Formula & Symmetry & Theory & Result \\
\hline
tetragonal Sc6HfAl & P4/mmm & r2SCAN & Sc 3d contribution to N(E_F) in states per eV per Sc atom 0.95; Hf 5d contribution to N(E_F) in states per eV per Hf atom 1.09; Al 3p contribution to N(E_F) in states per eV per Al atom 0.25 \\
monoclinic Ba4Pd2Bi5 & P2/m & r²SCAN+rVV10 & Ba 5d contribution to N(E_F) in states per eV per Ba atom 0.27; Pd 4d contribution to N(E_F) in states per eV per Pd atom 0.21; Bi 6s contribution to N(E_F) in states per eV per Bi atom 0.029; Bi 6p contribution to N(E_F) in states per eV per Bi atom 0.49 \\
Ca2Ir & I4/mcm & r2SCAN & Ca 3d contribution to N(E_F) in states per eV per Ca atom 0.35; Ir 5d contribution to N(E_F) in states per eV per Ir atom 0.35 \\
orthorhombic Sc4InSbO & Cmcm & r2SCAN & Sc 3d contribution to N(E_F) in states per eV per Sc atom 0.78; In 5s contribution to N(E_F) in states per eV per In atom 0.010; In 5p contribution to N(E_F) in states per eV per In atom 0.27; Sb 5s contribution to N(E_F) in states per eV per Sb atom 0.007; Sb 5p contribution to N(E_F) in states per eV per Sb atom 0.10; O 2p contribution to N(E_F) in states per eV per O atom 0.041 \\
monoclinic Sc3CSe & P21/m & r2SCAN & Sc 3d contribution to N(E_F) in states per eV per Sc atom 0.61; C 2p contribution to N(E_F) in states per eV per C atom 0.074; Se 4p contribution to N(E_F) in states per eV per Se atom 0.043 \\
Sc3Cu2Zn9 & Immm & r2SCAN & Sc 3d contribution to N(E_F) in states per eV per Sc atom 1.17; Cu 3d contribution to N(E_F) in states per eV per Cu atom 0.096; Zn 3d contribution to N(E_F) in states per eV per Zn atom 0.012 \\
Ba2Pd4InGe3 & P-4m2 & r2SCAN & Ba 5d contribution to N(E_F) in states per eV per Ba atom 0.64; Pd 4d contribution to N(E_F) in states per eV per Pd atom 0.33; In 5s contribution to N(E_F) in states per eV per In atom 0.062; In 5p contribution to N(E_F) in states per eV per In atom 0.83; Ge 4s contribution to N(E_F) in states per eV per Ge atom 0.053; Ge 4p contribution to N(E_F) in states per eV per Ge atom 0.82 \\
monoclinic Ag2AuF8 & C2/m & r2SCAN & Ag 4d contribution to N(E_F) in states per eV per Ag atom 0.59; Au 5d contribution to N(E_F) in states per eV per Au atom 0.088; F 2p contribution to N(E_F) in states per eV per F atom 0.099 \\
orthorhombic MgRuSb & Pnma & r2SCAN & Ru 4d contribution to N(E_F) in states per eV per Ru atom 0.92; Sb 5s contribution to N(E_F) in states per eV per Sb atom 0.035; Sb 5p contribution to N(E_F) in states per eV per Sb atom 0.35 \\
monoclinic Pd8B2As & C2/m & r2SCAN & Pd 4d contribution to N(E_F) in states per eV per Pd atom 0.30; B 2p contribution to N(E_F) in states per eV per B atom 0.29; As 4s contribution to N(E_F) in states per eV per As atom 0.051; As 4p contribution to N(E_F) in states per eV per As atom 0.53 \\
tetragonal Rb4FeSe4 & P42/nmc & r²SCAN+rVV10 & Fe 3d contribution to N(E_F) in states per eV per Fe atom 0.30; Se 4p contribution to N(E_F) in states per eV per Se atom 0.48 \\
orthorhombic ScMgAuSn & Pmmm & r2SCAN & Sc 3d contribution to N(E_F) in states per eV per Sc atom 0.77; Au 5d contribution to N(E_F) in states per eV per Au atom 0.10; Sn 5s contribution to N(E_F) in states per eV per Sn atom 0.016; Sn 5p contribution to N(E_F) in states per eV per Sn atom 0.26 \\